Calculated properties

Formula	System	Functional	Remark	Areal density of contacts from the film's Zr to the electrode's Zr [per nm²]	Shortest length of contacts from the film's Zr to the electrode's Zr [Å]	Mean length of contacts from the film's Zr to the electrode's Zr [Å]
a shorted capacitor of polar (Pca21) Hf0.5Zr0.5O2 (001) between B-ended ZrB2(0001) electrodes	8 cation planes thick, ordered alloy, AlB2-type ZrB2 strained to fit the film, abrupt single-domain model, polarization counted from cubic fluorite, at the interface that the polarization points toward	r²SCAN+rVV10	not checked against measurements; the film reconstructed here	2.5	3.79	3.96